DFT results

Hf5As5O2 (C2/m)
functional: DFT-PBEsol
E_f: -1.44 eV/atom

trigonal Ti₂ZrSr₃O₉ (P3̄m1)
functional: hybrid DFT (HSE06)
theoretical minimum direct energy gap: 3.979 eV

cubic Mo₆SiAs (Pm3̄)
functional: WC
theoretical band gap: 0.00 eV

WMoS3Se (P3m1), +2% biaxial strain in the (0001) plane
functional: HSE06@PBE
theoretical minimum direct energy gap: 1.369 eV

Be3MgO4 (Amm2)
functional: MACE-MPA-0 (machine-learned potential)
remark: without LO-TO splitting
highest optical phonon frequency at Γ: 898 cm-1

Nb
functional: DFT-PBE
bulk modulus B0: 170 GPa
observed: bulk modulus 169 GPa (bcc)

double perovskite Cs2CuBiCl6 (Fm-3m), at 2 GPa
functional: GLLB-SC
electron effective mass m*: 0.38 m_e

tetragonal TaLaO₄ (P4̄m2)
functional: HSE06@PBE
theoretical minimum direct energy gap: 4.485 eV

Ru5Co (P-3m1), -3% biaxial strain in the (0001) plane
functional: DFT-PBE
theoretical band gap: 0.00 eV

LiCaAlF6 (P-31c), +1.5% biaxial strain in the (0001) plane
functional: DFT (LDA)
electron effective mass m*: 0.57 m_e

trigonal TiSiC₂ (P3m1)
functional: DFT-PBEsol
average volume per atom: 11.5 Å3/atom

trigonal Ga₄TeSe₂S (P3m1)
functional: PET-MAD-S 1.6+D3(BJ) (machine-learned potential)
average volume per atom: 24.9 Å3/atom

BiSbS₃, 2D form, +1.6% in-plane biaxial strain
functional: DFT-PBE
E_strain: 3.929 meV atom⁻¹
mean in-plane 2D stress (positive = tensile): 1.444 N/m

monoclinic Zn₃Mg₅S₄Se₄ (Cm), keeping the Cd₅Zn₃S₄Se₄ lattice
functional: HSE06+D3(BJ)
theoretical band gap: 2.79 eV

ZrMoS4 (P2/m)
functional: rVV10
E_f: -1.12 eV/atom

FeCo2NiB4 (Amm2)
functional: DFT (r2SCAN)
average DOS within approximately ±0.2 eV of the Fermi level: 0.374 states/eV per atom
spin polarisation in the vicinity of the Fermi level: 6.36 %
largest on-site spin moment: 1.189 Bohr magnetons